First-principles data

Compound; Symmetry; Case; Method; Remark; Result; lab value
ordered Ta₀.₅Nb₀.₅As; Imm2, no. 44; neutral Ta antisite on the Nb site, -2.4% equibiaxial strain parallel to (001) ({001} of the underlying tetragonal lattice), 36-atom simulation cell, pure elements as reservoirs; optB86b-vdW; doubtful: it includes the strain energy of another functional's geometry; ΔE_f 0.3 eV; -
HfCo6Ge4Si2; P312; -; HSE06; doubtful: the cells may differ in a second way, such as a distortion that only some of them made, so their differences needn't come from the stated change; DOS within ~0.4 eV of E_F 0.309 states/eV per atom; -
hexagonal YGaO3; P63cm; -; OFR2; doubtful: it includes the strain energy of another functional's geometry; E_f -2.9 eV per atom; -
Nb₈Au(101) surface; I4/mmm, no. 139; thickness t = 9.5 Å; r2SCAN; -; specific surface energy 2.5 J/m²; -
ScCr₂Ga₄; I4/mmm, no. 139; -; MACE-MPA-0 (machine-learned potential); -; bulk modulus 107 GPa; -
CaGa₂SiN₄(100) surface; I-42m, no. 121; thickness t = 7.4 Å; TASK; -; E_vac − E_CBM 4.0 eV; -
NiAsO₄(110) surface; I4₁md, no. 109; thickness t = 13.2 Å; HSE06; -; magnetic moment 0.2 Bohr magnetons per atom; -
LaAuCu₄; F-43m, no. 216; -; HSE06; -; DOS within ~0.4 eV of E_F 0.369 states/eV per atom; -
LaBiO₂IBr; Imm2, no. 44; -; GW (G0W0 from r2SCAN); doubtful: the result may have an error that comes from the set-up or the analysis; strong-absorption onset (α = 10 μm⁻¹) 4.088 eV; -
Sc₃Rh₂; -; (0001) thin film, ~11 Å thick, outermost Sc replaced by Lu; PBEsol+DMFT; -; "largest paramagnetic-state d-shell local moment at long times 0.014 μ_B; max. d-shell μ_inst 1.165 μ_B; quasiparticle mass renormalisation 1.007"; -
4H-ZnS; P6₃mc, no. 186; Zn-site C (site 2 of 2), 1 in every 16 substituted; r2SCAN; -; "a-axis length 3.800 Å; cell length c 12.36 Å; mean dopant-site bond length (CN = 4) 2.207 Å; ΔV/V (per-atom volumes) -1.330 %"; -
Ba₂Zn₂Al(010) surface; C2/m, no. 12; thickness t = 7.4 Å; PBEsol; -; specific surface energy 0.6 J/m²; -
Co₂NiAl₃; Cmmm, no. 65; -; HSE06; -; cell volume per atom 12 Å3/atom; -
In₂Ga₃AsSb₄; Cm, no. 8; neutral vacancy on the Ga sublattice (site 3 of 3), 30-atom simulation cell, with respect to the elemental phases; MACE-MPA-0+D3(BJ) (machine-learned potential); -; ΔE_f 1.5 eV; -
Sc2Zn2Sn; P4/mbm; (100) surface, 6.8 Å film; PBEsol; -; E_vac − E_F 3.6 eV; -
NbNi2Al; P63/mmc; Ga substituting for Al, 1 in 8; PBEsol; -; substitutional energy 0.2 eV; -
Ag₂SnSe₃; Cm, no. 8; Sn-site vanadium, 1 in every 6 substituted; HSE06; -; "calculated widest band gap in the vicinity of the Fermi level 1.054 eV; calculated E_gap (HOMO-LUMO) 1.054 eV; total spin magnetic moment of the cell 1 μ_B; maximum local spin moment 1.237 μ_B"; undoped Ag2SnSe3 (phase not stated): band gap 0.81 eV (293 K, photoelectric measurements)
Ge₃N₄; I4₁/amd, no. 141; Ge-site Fe (4-fold site), 1 in every 12 substituted; vdW-DF2; -; substitutional energy 1.1 eV; -
TiCuAl₂(11-20) surface; R-3m, no. 166; thickness t = 4.2 Å; HSE06; -; DOS within ~0.2 eV of E_F 0.487 states/eV per atom; -
TaW₄Ge₂Si₈; I4/mmm, no. 139; Ge-site Ga, 25% Ga-doped; LDA; -; DOS within ~0.4 eV of E_F 0.200 states/eV per atom; -
SrGaAlSe4; P4/nbm; (100) surface, 15.3 Å film; HISS; -; calculated direct gap E_g,dir 3.478 eV; -
CrCo₂Zn₂; I4/mmm, no. 139; neutral vacancy on the Cr sublattice, calculated in a cell of 25 atoms; BEEF-vdW; -; DOS within ~0.4 eV of E_F 0.853 states/eV per atom; -
HfTaN2; P-3m1; -; PET-MAD-S 1.6 (machine-learned potential); -; E_f -1.3 eV per atom; -
VW₅Mo₆; Immm, no. 71; Mo-site Re (next to 2 V and 6 W), 1 in every 12 substituted; r2SCAN; -; substitutional energy -0.2 eV; -
Sc₃Ir₂CoSn₃; P-62m, no. 189; neutral Sn antisite on the Ir site, calculated in a cell of 27 atoms; HSE12s; -; "spin polarization near the Fermi level -9.56 %; total spin magnetic moment of the cell 2.529 μ_B; maximum local spin moment 1.646 μ_B"; -
ordered Hg₀.₅Zn₀.₅Te; P1, no. 1; -; r2SCAN; -; "a-axis length 4.459 Å; lattice parameter b 7.350 Å; cell length c 11.87 Å"; -
IrAu₈; I4/mmm, no. 139; -; r2SCAN; -; DOS within ~0.4 eV of E_F 0.523 states/eV per atom; -
WSi₂C₃; -; (010) thin film, ca. 14 Å thick, in the ordered crystal's own setting, outermost C sites occupied by Sn; PBEsol; -; "mean nearest-neighbour distance 1.994 Å; thickness between the outermost atoms 15.64 Å; nearest-neighbor distance between a substituted site and the rest of the film 2.708 Å"; -
ordered Si₀.₅Sn₀.₅(001) surface; P4₃22, no. 95; 7.4-Å-thick slab passivated with hydrogen; LAK; -; ionization energy 5.5 eV; -
NbW₃S₄Se₄; P-6m2, no. 187; neutral W antisite on the Se site (site 2 of 2), calculated in a cell of 36 atoms; HSE12s; -; DOS within ~0.4 eV of E_F 0.174 states/eV per atom; -
Zr₃GeO(100) surface; Cmcm, no. 63; thickness t = 7.0 Å; HSE06; -; DOS within ~0.2 eV of E_F 0.445 states/eV per atom; -
Mo₂Re₂S₇Se; Pm, no. 6; neutral Se interstitial, calculated in a cell of 24 atoms; r2SCAN+D3(BJ); doubtful: the cells may differ in a second way, such as a distortion that only some of them made, so their differences needn't come from the stated change; DOS within ~0.4 eV of E_F 0.329 states/eV per atom; -